Computed values

## low quartz (silicon dioxide), defect pair of Mg replacing Si and C replacing Si (MgSi–CSi), charge -1, spin 1/2, about C1 symmetry, nucleus: O with 1 Si at 1.66 Å, with the most spin
HSE06 results
principal ¹⁷O hyperfine value (smallest in size): 95.1 MHz
principal ¹⁷O hyperfine value (middle in size): 96.8 MHz
principal ¹⁷O hyperfine value (largest in size): -310 MHz
core-polarization part of the isotropic ¹⁷O hyperfine coupling: 113 MHz